Simulation summary

Q: What does DFT-PBEsol give for calcium replacing indium (site 2 of 2) in indium antimonide-IV in Cmcm (doped with 16.7% calcium)?
A: The lattice constant a is 6.040 Å, the lattice constant b is 6.132 Å, the lattice constant c is 18.18 Å, the mean distance from the doped site to its 8 nearest neighbours is 3.212 Å and the change in volume per atom is 3.962 %.

Q: What does DFT-r2SCAN give for tellurium replacing phosphorus (site 1 of 2) in In2NP in P3m1 (1 of 8 replaced)?
A: The lattice constant a is 3.882 Å, the lattice constant c is 12.77 Å, the mean distance from the doped site to its 4 nearest neighbours is 2.770 Å and the change in volume per atom is 2.520 %.

Q: What does DFT-PBEsol give for hafnium replacing yttrium in double perovskite Ba2YSbO6 (1 of 4 replaced)?
A: The lattice constant a is 8.398 Å, the mean distance from the doped site to its 6 nearest neighbours is 2.089 Å and the change in volume per atom is 0.020 %.

Task: estimate the DFT-PBEsol result for Ca substituting for La in MgLa2Si2 in P4/mbm (1 in 12).
Answer: lattice constant a 7.406 Å, lattice constant c 4.442 Å, mean distance from the doped site to its 15 nearest neighbours 3.454 Å and change in volume per atom -0.566 %

Task: estimate the DFT-HSE06 result for InAlBAs3 in Pm.
Answer: lattice constant a 6.801 Å, lattice constant b 3.866 Å, lattice constant c 9.637 Å, density 4.945 g/cm³, mean distance to the nearest neighbour 2.262 Å and β of the conventional cell 90.34 °

Q: What does DFT-r2SCAN give for BaSr2V3O9 in P-3m1?
A: The lattice constant a is 5.462 Å, the lattice constant c is 6.683 Å, the mean distance from Ba to its 12 nearest neighbours is 2.745 Å and the mean distance from Sr to its 12 nearest neighbours is 2.723 Å.

Task: estimate the DFT-r2SCAN result for bismuth replacing arsenic (site 1 of 2) in Ca8As5Se in I-4 (1 of 10 replaced).
Answer: lattice constant a 8.994 Å, lattice constant c 8.961 Å, mean distance from the doped site to its 8 nearest neighbours 3.219 Å and change in volume per atom 2.217 %

Q: What does DFT-r2SCAN give for ZrIrP in P31m?
A: The lattice constant a is 6.411 Å and the lattice constant c is 3.911 Å.

Q: What does DFT-HSE06 give for Bi substituting for Sb in AgSbO3 in C2/m (1 in 6)?
A: The lattice constant a is 5.441 Å, the lattice constant b is 9.265 Å, the lattice constant c is 6.279 Å, the mean distance from the doped site to its 6 nearest neighbours is 2.099 Å and the change in volume per atom is 1.465 %.

Task: estimate the r2SCAN+rVV10 result for chromium replacing tantalum in 1T-tantalum disulfide (1 of 9 replaced).
Answer: lattice constant a 3.374 Å, lattice constant c 5.934 Å, mean distance from the doped site to its 6 nearest neighbours 2.408 Å and change in volume per atom 0.235 %

Q: What does DFT-r2SCAN give for tin replacing gallium in L21 NbCo2Ga (1 of 8 replaced)?
A: The lattice constant a is 5.955 Å, the mean distance from the doped site to its 8 nearest neighbours is 2.624 Å and the change in volume per atom is 1.620 %.

Task: estimate the DFT-HSE06 result for bromine replacing oxygen (site 3 of 3) in β-lithium phosphate in Pmn21 (1 of 16 replaced).
Answer: lattice constant a 6.245 Å, lattice constant b 5.205 Å, lattice constant c 5.132 Å, mean distance from the doped site to its nearest neighbour 2.260 Å and change in volume per atom 8.353 %

Task: estimate the DFT-r2SCAN result for NiAg2Al4 in I4mm.
Answer: lattice constant a 2.831 Å and lattice constant c 26.33 Å

Task: estimate the DFT-PBEsol result for Y2AgNi3Ge4 in C222.
Answer: lattice constant a 5.757 Å, lattice constant b 5.790 Å and lattice constant c 9.777 Å

Q: What does DFT-r2SCAN give for nickel replacing niobium in D022 niobium trialuminide (1 of 9 replaced)?
A: The lattice constant a is 3.836 Å, the lattice constant c is 8.490 Å, the mean distance from the doped site to its 12 nearest neighbours is 2.776 Å and the change in volume per atom is -0.956 %.

Q: What does DFT-HSE06 give for Sr3PbTe4 in P4/mmm?
A: The lattice constant a is 4.700 Å, the lattice constant c is 13.34 Å, the density is 5.524 g/cm³, the mean distance to the nearest neighbour is 3.310 Å and the shortest distance between two atoms is 3.300 Å.

Q: What does DFT-r2SCAN give for yttrium replacing barium in langasite-type Ba3Ga3Si2NbO14 (1 of 6 replaced)?
A: The lattice constant a is 8.428 Å, the lattice constant c is 5.213 Å, the mean distance from the doped site to its 8 nearest neighbours is 2.479 Å and the change in volume per atom is -2.897 %.

Task: estimate the DFT-r2SCAN result for Ge substituting for Al (4-fold site) in Y2Cu4GaAl3 in C222 (1 in 9).
Answer: lattice constant a 5.791 Å, lattice constant b 5.838 Å, lattice constant c 10.05 Å, mean distance from the doped site to its 4 nearest neighbours 2.435 Å and change in volume per atom -0.159 %

Q: What does DFT-PBEsol give for lanthanum replacing dysprosium in RbDyO2 in R-3m (1 of 7 replaced)?
A: The lattice constant a is 3.497 Å, the lattice constant c is 19.34 Å, the mean distance from the doped site to its 6 nearest neighbours is 2.416 Å and the change in volume per atom is 2.177 %.

Task: estimate the r2SCAN+D3(BJ) result for antimony replacing selenium (next to 3 Zr) in Hf2ZrSe2Te4 in P3m1 (1 of 8 replaced).
Answer: lattice constant a 3.906 Å, lattice constant c 19.75 Å, mean distance from the doped site to its 3 nearest neighbours 2.869 Å and change in volume per atom -0.176 %

Q: What does DFT-r2SCAN give for cadmium replacing silver in AgCuAsO4 in I-4 (1 of 4 replaced)?
A: The lattice constant a is 5.609 Å, the lattice constant c is 6.159 Å, the mean distance from the doped site to its 4 nearest neighbours is 2.266 Å and the change in volume per atom is 2.367 %.

Task: estimate the DFT-r2SCAN result for InGeGaTe3 in Fmm2 (remark: doubtful: the k-mesh, or the interpolation on it, may be too coarse).
Answer: lattice constant a 5.943 Å and lattice constant b 5.970 Å

Q: What does DFT-PBEsol give for strontium replacing lanthanum (site 2 of 2) in La3Y12Sc in P4/mmm (1 of 6 replaced)?
A: The lattice constant a is 5.014 Å, the lattice constant c is 19.97 Å, the mean distance from the doped site to its 12 nearest neighbours is 3.609 Å and the change in volume per atom is 0.765 %.

Task: estimate the DFT-r2SCAN result for silicon replacing arsenic (7-fold site) in CaAs2 in Pnma (1 of 16 replaced).
Answer: lattice constant a 6.946 Å, lattice constant b 3.743 Å, lattice constant c 10.65 Å, mean distance from the doped site to its 2 nearest neighbours 2.420 Å and change in volume per atom -0.225 %

In experiments on MnAl (Pm-3m), a = 2.98 Å (CsCl type).
Q: What does DFT-r2SCAN give for manganese aluminum in Pm-3m?
A: The lattice constant a is 3.026 Å.

Task: estimate the DFT-PBEsol result for platinum replacing palladium (next to 6 Cd and 3 Gd) in GdPdCd in P31m (1 of 9 replaced).
Answer: lattice constant a 7.519 Å, lattice constant c 3.918 Å, mean distance from the doped site to its 9 nearest neighbours 2.844 Å and change in volume per atom 0.144 %

Task: estimate the DFT-r2SCAN result for Ti3Ta2Nb2Ru7 in Pm.
Answer: lattice constant a 7.149 Å, lattice constant b 3.076 Å and lattice constant c 9.701 Å

Q: What does DFT-r2SCAN give for FeCoNi2 in P-3m1?
A: The lattice constant a is 2.488 Å and the lattice constant c is 8.127 Å.

Q: What does DFT-r2SCAN give for potassium replacing barium (6-fold site) in Ba2Ca2PBiO in I4mm (1 of 10 replaced)?
A: The lattice constant a is 4.766 Å, the lattice constant c is 17.64 Å, the mean distance from the doped site to its 6 nearest neighbours is 3.509 Å and the change in volume per atom is -0.292 %.

When Ti2Sn (P63/mmc) is measured, a = 4.65 Å (hP6).
Task: estimate the DFT-r2SCAN result for Ti2Sn in P63/mmc.
Answer: lattice constant a 4.731 Å and lattice constant c 5.617 Å

Q: What does DFT-r2SCAN give for chlorine replacing sulfur in AgCuHgGeS4 in I-4 (1 of 16 replaced)?
A: The lattice constant a is 5.751 Å, the lattice constant c is 10.62 Å, the mean distance from the doped site to its 4 nearest neighbours is 2.854 Å and the change in volume per atom is 2.444 %.

Q: What does DFT-r2SCAN give for La3In5 in Cmcm?
A: The lattice constant a is 10.44 Å, the lattice constant b is 8.492 Å and the lattice constant c is 10.68 Å.